DFT results

## double perovskite Ba2MgWO6 (Fm-3m), Co on Mg's site, in the growth that favours it most
r2SCAN with HSE06 band edges results
remark: further charges may be stable
E_form (E_F at midgap): 0.01 eV

## Hf7TiO16 (P1), N on O's site, site 1a at 0.88 0.13 0.76, in the growth that favours it most
r2SCAN with HSE06 band edges results
E_form (E_F at midgap): 2.17 eV

## zirconium titanium oxide Zr5Ti7O24 (Pc), antisite Ti on the Zr sublattice, site 2a at 0 0.08 0, in the growth that favours it most
r2SCAN with HSE06 band edges results
remark: Its formation energy is below zero at every Fermi level, so either the crystal takes up this defect in bulk, or a competing phase that would limit it isn't listed
E_form (E_F at midgap): -0.42 eV

## ZnSc2O4 spinel, substitutional Mg impurity at the Sc site, in the growth that favours it most
r2SCAN with HSE06 band edges results
E_form (E_F at midgap): 0.08 eV

## ZrTiO4 (P2/c), Ti on Zr's site, in the growth that favours it most
r2SCAN with HSE06 band edges results
E_form (E_F at midgap): 0.97 eV

## 2H-molybdenum(IV) sulfide (P6_3/mmc), Cr at an interstitial site, in the growth that favours it most
r2SCAN+rVV10 with HSE06 band edges results
remark: further charges may be stable
E_form (E_F at midgap): 1.44 eV

## β-zirconium nitride bromide, substitutional vanadium impurity at the Zr site, in the growth that favours it most
r2SCAN+rVV10 with HSE06 band edges results
E_form (E_F at midgap): 1.10 eV

## KNaSmTaO5 (P4/nmm), antisite Na on the K sublattice, in the growth that favours it most
r2SCAN with HSE06 band edges results
E_form (E_F at midgap): 0.59 eV

## trirutile zinc tantalate, substitutional Ti impurity at the Ta site, in the growth that favours it most
r2SCAN with HSE06 band edges results
E_form (E_F at midgap): 0.25 eV

## HfOS (hafnium oxysulfide) (P2_13), substitutional Fe impurity at the Hf site, in the growth that favours it most
r2SCAN with HSE06 band edges results
E_form (E_F at midgap): 2.00 eV

## Cd5OS4 (I-4m2), S on O's site, in the growth that favours it most
r2SCAN with HSE06 band edges results
remark: Its formation energy is below zero at every Fermi level, so either the crystal takes up this defect in bulk, or a competing phase that would limit it isn't listed
E_form (E_F at midgap): -0.25 eV

## Nb2O5 (niobia) (P1), substitutional Cl impurity at the O site, site 1a at 0.62 0.4 0.85, in the growth that favours it most
r2SCAN with HSE06 band edges results
remark: further charges may be stable
E_form (E_F at midgap): -0.02 eV